1. Ca2MgAg3Ga4 (P-4m2): r2SCAN meta-GGA L* value 86, a* 6, colour coordinate b* 17, metric chroma C*_ab 18
2. RhZnTlF₆ (Imma): r2SCAN meta-GGA E_g (r2SCAN, no SOC) 1.80 eV
3. AlCu₄Sr₂Ge₃ (P-4m2): r2SCAN meta-GGA number of 3d electrons per copper atom in filled states 9.7, barycentre of the filled part of the Cu 3d band referenced to the Fermi energy -3.33 eV, number of 3p electrons per aluminum atom in filled states 2.4, barycentre of the filled part of the Al 3p band referenced to the Fermi energy -2.95 eV, number of 4s electrons per germanium atom in filled states 1.6, barycentre of the filled part of the Ge 4s band referenced to the Fermi energy -8.55 eV
4. KSb3O4Br2 (Amm2): r2SCAN meta-GGA E_f -1.40 eV/atom
5. ZnInP (R-3m): r2SCAN meta-GGA (remark: metallic, and in good metals electrons carry most of the heat) B/G ratio 1.63, longitudinal wave velocity 3.86 km s⁻¹, v_t 2.24 km s⁻¹, v_m 2.49 km s⁻¹, Debye temperature T_D 268 K, minimum lattice thermal conductivity κ_min 0.61 W/mK
6. TaBa₂Li₃N₄ (C2/c): r2SCAN meta-GGA m_e* 1.20 m_e
7. Fe₆O₇F₅ (C2): r2SCAN+U cell volume per atom 10.9 A^3/atom
8. PtSc₂Si₃ (Fmmm): r2SCAN meta-GGA Drude plasma frequency 3.27 eV, Fermi velocity v_F (rms) 3.87 ×10⁵ m/s, resistivity–mean free path product (ρλ) 18.8 ×10⁻¹⁶ Ω m², lowest plasma frequency ω_p 2.65 eV, maximum Drude plasma frequency 3.58 eV, figure of merit ρλ along the optimal transport axis 16.2 ×10⁻¹⁶ Ω m²